Relaxed structures from a DFT study of the aqueous cleavage of the Al-O bond of Al(OH)2(H2O)-OSi(OH)3 (a cluster model of a silicate of Al) by H2PO4⁻; 3 further explicit waters

They can include metastable forms and fragments. Learned potentials proposed many of the starting structures.

An intermediate (1 Al, 15 H, 14 O, 1 P and 1 Si atoms, charge -1, singlet), relaxed in B3LYP-D4 in a continuum of water:
32
pbc="F F F"
O -1.528 -3.84 0.41
Si -0.78 -2.478 -0.139
O -1.735 -1.854 -1.329
O 0.67 -2.946 -0.749
O -0.635 -1.468 1.096
Al 0.184 -0.056 1.727
O 1.89 -0.091 2.219
O -0.732 1.457 1.858
O -0.335 -0.671 3.59
O 2.291 -0.984 -1.511
P 2.219 0.402 -0.933
O 0.798 0.531 -0.113
O 3.256 0.607 0.242
O 2.315 1.542 -1.903
O -2.421 2.447 0.042
O -1.187 0.809 -1.681
O 0.29 1.942 -3.644
H -1.7 -4.551 -0.224
H -1.602 -0.901 -1.546
H 1.291 -2.22 -1.038
H 2.167 -0.606 2.988
H -1.169 1.6 2.708
H -1.26 -0.944 3.712
H -0.124 -0.092 4.341
H -0.008 0.668 -0.752
H 2.856 0.289 1.139
H -2.218 3.387 -0.073
H -1.785 2.122 0.743
H -0.791 1.243 -2.481
H -1.729 1.486 -1.196
H 1.092 1.791 -3.078
H 0.417 1.38 -4.423
